First-principles data

low-cristobalite SiO2 (101) facet terminated by single silanols at 4.9/nm², Zr atom (in a molecule with no bond to the surface; bonded to 4 N) of intact adsorbed Zr(NMe2)4, coverage 0.61 per nm²
functional: r²SCAN ΔSCF on r²SCAN+rVV10 geometries
remark: not checked against measurements; at best metastable, as a reacted form is lower; less sure for a transition metal in a compound
zirconium 3d5/2 core-level binding energy shift relative to Zr with 4 N neighbours in gaseous Zr(NMe2)4: 0.80 eV
initial-state part of the Zr 3d5/2 shift (relative to Zr bonded to 4 N in gaseous Zr(NMe2)4): 1.36 eV
final-state (screening) part of the Zr 3d5/2 shift (relative to Zr bonded to 4 N in gaseous Zr(NMe2)4): -0.56 eV

bare monoclinic ZrO2(-111), surface Zr atom (bonded to 6 O, and to Cl of the adsorbate; 1.3 Å below the adsorbate-free surface's top heavy atom; one of 2 alike) beside intact adsorbed MoOCl4, coverage 0.75 per nm²
functional: r²SCAN ΔSCF on r²SCAN+rVV10 geometries
remark: its lab check passed, but had no case like this; partly dissociated, with a bond stretched by over 18%; less sure for a transition metal in a compound
zirconium 3d5/2 core-electron binding energy shift (ΔCEBE) from the same level in the substrate: 0.01 eV
Zr 3d5/2 XPS shift due to initial-state effects, measured from the substrate's own peak: 0.04 eV
final-state (screening) contribution to the Zr 3d5/2 binding energy shift from the substrate line: -0.03 eV